Computed values

In the lab, Mg3BN3 (tetragonal, high-pressure phase) shows a density of 2.75 g/cm³. hybrid DFT (HSE06) gives tetragonal Mg3BN3 (P4/mmm) a lattice constant a of 3.076 angstrom, a c-axis length of 7.859 angstrom, a density ρ of 2.808 g/cm^3, an average nearest-neighbour interatomic distance of 1.747 angstrom, a shortest bond length from Mg to its first coordination sphere of 2.015 angstrom and a longest Mg bond length in the first coordination shell of 2.250 angstrom. PET-MAD-S 1.6 (machine-learned potential) gives rhombohedral Nb3MoC4 (R-3m) a cell volume per atom of 11.1 Å^3/atom.